DFT results

When an In atom (bonded to 5 O; 3.70 Å from the defect) at an O vacancy (charge +2; the missing O was bonded to 1 In and 2 Zn; nearest metals In at 2.2 Å, Zn at 2.4 Å, Zn at 2.5 Å, Ga at 2.7 Å and Ga at 2.8 Å) in InGaZnO4 in the amorphous state is calculated with r²SCAN (remark: not checked against measurements; a learned potential made the glass; without the cell's charged background, about 0.2 eV higher per unit of positive charge; with the core hole its sign may differ), the initial-state indium 1s core-electron binding energy minus its mean value in the film without defects is 0.36 eV and the initial-state contribution to the In 1s binding energy shift, referenced to the same atom with no defect present is 0.29 eV.